Task: estimate the PET-OMat-S (machine-learned potential) result for monoclinic Ni1 Pt3 Si4 in #11 (applied [100]–[010] shear of +2.4%).
Answer: energy relative to the unstrained structure 1.435 meV per atom and shear stress τ 1.323 GPa

Q: What does SevenNet-l3i5 (machine-learned potential) give for hexagonal WSi2 in P6222 (+2.4% biaxial strain in the (0001) plane)?
A: The energy relative to the unstrained structure is 9.135 meV per atom and the ⟨σ$_{∥}$⟩ (tension positive) is 4.027 GPa.